compound  symmetry  method  remark  result
cubic CaO(100) covered by hexagonal NbAu2(10-10), lattice match 2  -  r²SCAN+rVV10  this method failed a lab check: work of separation  interface separation energy 1.31 J/m²
Pd7In3  C2/m  DFT-r2SCAN  -  atomic volume 16.3 Å3/atom